Computed values

Calculations on W on Ga's site with added H near the interface of amorphous SiO2 on amorphous InGaZnO4 (model 2) (1.8 Å into the amorphous InGaZnO4 from interface 1) with r2SCAN (remark: one site in one model; a metastable level in HSE06; the glass itself may hold the carrier; the passivant doesn't stay bonded at the defect; includes a wider rearrangement of the stack; an unsure charge correction; not checked against measurements) yield a transition level above valence band of amorphous InGaZnO4 (+3/+2) of 1.49 eV.